Bi₂RuO₆ [P4₂/mnm]
functional: HSE06 hybrid DFT
calculated band-gap energy: 0.0 eV

V2S [P4/nmm]
functional: HSE06 hybrid DFT
calculated band-gap energy: 0.0 eV

BaNi₂S₃ [P4₁2₁2]
functional: HSE06 hybrid DFT
calculated band-gap energy: 2.1 eV

C8H6FKO3 [P21/c]
functional: HSE06 hybrid DFT
calculated band-gap energy: 4.6 eV